Simulation summary

V5Ge2B [I4/mcm, tetragonal]; r2SCAN; particle elongation (Gibbs–Wulff construction): 1; flatness of the minimum-surface-energy crystal shape: 1.05; mean surface energy of the equilibrium morphology: 2.25 J m⁻²; energy of formation of a 5 nm nanocrystal: -0.284 eV/atom; ECS sphericity: 0.96; A({001})/A_total from the Wulff construction: 9.5 %
CdBiSb [C2/m, monoclinic]; r2SCAN+rVV10; particle elongation (Gibbs–Wulff construction): 1.15; flatness of the minimum-surface-energy crystal shape: 1.044; area fraction of the dominant facet family in the Wulff shape: 36 %; mean surface energy of the equilibrium morphology: 0.36 J m⁻²; energy of formation of a 5 nm nanocrystal: 0.192 eV/atom
sodium lutetium sulfide [R-3m, rhombohedral]; r2SCAN; particle elongation (Gibbs–Wulff construction): 1; flatness of the minimum-surface-energy crystal shape: 1.11; area fraction of the dominant facet family in the Wulff shape: 84.5 %; mean surface energy of the equilibrium morphology: 0.54 J m⁻²; ECS sphericity: 0.84
PbRu3O8 [Immm, orthorhombic]; r2SCAN (remark: with most of the surface rearranged); particle elongation (Gibbs–Wulff construction): 1.29; flatness of the minimum-surface-energy crystal shape: 1.354; mean surface energy of the equilibrium morphology: 0.94 J m⁻²; energy of formation of a 5 nm nanocrystal: -1.012 eV/atom
NdRhCl [R-3m, rhombohedral]; rev-vdW-DF2; particle elongation (Gibbs–Wulff construction): 1; flatness of the minimum-surface-energy crystal shape: 8.49; area fraction of the dominant facet family in the Wulff shape: 82 %; mean surface energy of the equilibrium morphology: 0.28 J m⁻²; ECS sphericity: 0.48
Zr4C3 [C2/m]; r2SCAN; particle elongation (Gibbs–Wulff construction): 1.15; flatness of the minimum-surface-energy crystal shape: 1.425; area fraction of the dominant facet family in the Wulff shape: 30 %; mean surface energy of the equilibrium morphology: 1.90 J m⁻²; energy of formation of a 5 nm nanocrystal: -0.573 eV/atom; ECS sphericity: 0.88
Sr3CuAu2 [Pnma, orthorhombic]; r2SCAN+rVV10; particle elongation (Gibbs–Wulff construction): 1.23; flatness of the minimum-surface-energy crystal shape: 1.086; area fraction of the dominant facet family in the Wulff shape: 43 %; mean surface energy of the equilibrium morphology: 0.67 J m⁻²; energy of formation of a 5 nm nanocrystal: -0.384 eV/atom; ECS sphericity: 0.92
Nb4Fe4Si7 [I4/mmm, tetragonal]; r2SCAN; particle elongation (Gibbs–Wulff construction): 1; flatness of the minimum-surface-energy crystal shape: 1.01; area fraction of the dominant facet family in the Wulff shape: 33.8 %; mean surface energy of the equilibrium morphology: 2.28 J m⁻²; energy of formation of a 5 nm nanocrystal: -0.295 eV/atom; ECS sphericity: 0.96
Y4ZnTe3 [Cmmm, orthorhombic]; r2SCAN+rVV10; particle elongation (Gibbs–Wulff construction): 1.03; flatness of the minimum-surface-energy crystal shape: 1.04; area fraction of the dominant facet family in the Wulff shape: 66 %; mean surface energy of the equilibrium morphology: 0.74 J m⁻²; energy of formation of a 5 nm nanocrystal: -1.094 eV/atom; ECS sphericity: 0.83
tin(II) tungstate [Pnna, orthorhombic]; r2SCAN; particle elongation (Gibbs–Wulff construction): 1.162; flatness of the minimum-surface-energy crystal shape: 1.06; area fraction of the dominant facet family in the Wulff shape: 46 %; mean surface energy of the equilibrium morphology: 0.38 J m⁻²; energy of formation of a 5 nm nanocrystal: -1.980 eV/atom; ECS sphericity: 0.91
Pd3S8 [R-3, rhombohedral]; r2SCAN+rVV10; particle elongation (Gibbs–Wulff construction): 1; flatness of the minimum-surface-energy crystal shape: 1.02; mean surface energy of the equilibrium morphology: 0.499 J m⁻²; energy of formation of a 5 nm nanocrystal: -0.167 eV/atom
trirutile copper(II) tantalate; r2SCAN; particle elongation (Gibbs–Wulff construction): 1.18; flatness of the minimum-surface-energy crystal shape: 1; area fraction of the dominant facet family in the Wulff shape: 41 %; mean surface energy of the equilibrium morphology: 1.09 J m⁻²; energy of formation of a 5 nm nanocrystal: -2.434 eV/atom; ECS sphericity: 0.95
GdNi3ZnB [P6/mmm, hexagonal]; r2SCAN; particle elongation (Gibbs–Wulff construction): 1; flatness of the minimum-surface-energy crystal shape: 1.07; area fraction of the dominant facet family in the Wulff shape: 36 %; mean surface energy of the equilibrium morphology: 1.813 J m⁻²; energy of formation of a 5 nm nanocrystal: -0.314 eV/atom; ECS sphericity: 0.96
Sr2Mn2O5 [Pbam]; r2SCAN+rVV10; particle elongation (Gibbs–Wulff construction): 1.01; flatness of the minimum-surface-energy crystal shape: 1.06; area fraction of the dominant facet family in the Wulff shape: 23 %; mean surface energy of the equilibrium morphology: 1.45 J m⁻²; energy of formation of a 5 nm nanocrystal: -2.565 eV/atom; ECS sphericity: 0.96
scheelite-type barium tungsten oxide [I41/a, tetragonal]; r2SCAN; particle elongation (Gibbs–Wulff construction): 1; flatness of the minimum-surface-energy crystal shape: 1.18; area fraction of the dominant facet family in the Wulff shape: 44 %; mean surface energy of the equilibrium morphology: 0.52 J m⁻²; energy of formation of a 5 nm nanocrystal: -2.805 eV/atom; ECS sphericity: 0.93
ordered Ba0.5Sr0.5O [R-3m, rhombohedral]; r2SCAN; particle elongation (Gibbs–Wulff construction): 1.01; flatness of the minimum-surface-energy crystal shape: 1; area fraction of the dominant facet family in the Wulff shape: 100 %; mean surface energy of the equilibrium morphology: 0.47 J m⁻²; ECS sphericity: 0.81
GdCo2B2 [I4/mmm, tetragonal]; r2SCAN; particle elongation (Gibbs–Wulff construction): 1; flatness of the minimum-surface-energy crystal shape: 1.38; area fraction of the dominant facet family in the Wulff shape: 44 %; mean surface energy of the equilibrium morphology: 2.26 J m⁻²; energy of formation of a 5 nm nanocrystal: -0.269 eV/atom; ECS sphericity: 0.94
Sc2Ni4Ga3 [Cmce, orthorhombic]; r2SCAN; particle elongation (Gibbs–Wulff construction): 1.04; flatness of the minimum-surface-energy crystal shape: 1.056; area fraction of the dominant facet family in the Wulff shape: 22 %; mean surface energy of the equilibrium morphology: 1.61 J m⁻²; energy of formation of a 5 nm nanocrystal: -0.385 eV/atom; ECS sphericity: 0.97
Fe3Pd4 [C2/m, monoclinic]; r2SCAN; particle elongation (Gibbs–Wulff construction): 1.024; flatness of the minimum-surface-energy crystal shape: 1; area fraction of the dominant facet family in the Wulff shape: 29 %; mean surface energy of the equilibrium morphology: 1.75 J m⁻²; energy of formation of a 5 nm nanocrystal: 0.088 eV/atom; ECS sphericity: 0.94
Zr3TaN2 [Cmcm]; r2SCAN; particle elongation (Gibbs–Wulff construction): 1.02; flatness of the minimum-surface-energy crystal shape: 1; area fraction of the dominant facet family in the Wulff shape: 26 %; mean surface energy of the equilibrium morphology: 2.19 J m⁻²; energy of formation of a 5 nm nanocrystal: -0.994 eV/atom; ECS sphericity: 0.95
CaNb3O6 [Immm, orthorhombic]; r2SCAN; particle elongation (Gibbs–Wulff construction): 1.57; flatness of the minimum-surface-energy crystal shape: 1.416; area fraction of the dominant facet family in the Wulff shape: 71 %; mean surface energy of the equilibrium morphology: 0.86 J m⁻²; energy of formation of a 5 nm nanocrystal: -2.786 eV/atom; ECS sphericity: 0.82
Ca4Fe2O7 [Cmce, orthorhombic]; r2SCAN; particle elongation (Gibbs–Wulff construction): 1.01; flatness of the minimum-surface-energy crystal shape: 1.01; area fraction of the dominant facet family in the Wulff shape: 30 %; mean surface energy of the equilibrium morphology: 0.962 J m⁻²; energy of formation of a 5 nm nanocrystal: -2.522 eV/atom; ECS sphericity: 0.87
TiNi3Al2 [P-3m1, trigonal]; r2SCAN; particle elongation (Gibbs–Wulff construction): 1; flatness of the minimum-surface-energy crystal shape: 1.02; mean surface energy of the equilibrium morphology: 1.89 J m⁻²; energy of formation of a 5 nm nanocrystal: -0.447 eV/atom
CaCu5-type YbNi5; r2SCAN; particle elongation (Gibbs–Wulff construction): 1.1; flatness of the minimum-surface-energy crystal shape: 1; area fraction of the dominant facet family in the Wulff shape: 28 %; mean surface energy of the equilibrium morphology: 2.049 J m⁻²; energy of formation of a 5 nm nanocrystal: 0.005 eV/atom; ECS sphericity: 0.98